Simulation summary

Q: What does GGA-PBEsol give for the band of the Si-O stretch of OH bonded to Si (mixed with the antisymmetric Si-O stretch of O bonded to two Si; the lower in wavenumber of 2 such; one mode per cell) at the reacting site after the step O-H* + O-Si(nPr)Cl2* → (O)2Si(nPr)Cl* + HCl (earlier: Si(nPr)Cl3 binds at O-H and loses Cl as HCl) on a-SiO2 with 4.1 surface OH sites per nm² (cell covering 1.5 square nanometres) (remark: not checked against measurements; one small patch, and a learned potential made the glass; the product may have lower forms; rough, from few k-points)?
A: The per-cell infrared absorption intensity summed over x and y in the surface plane is 180 km/mol.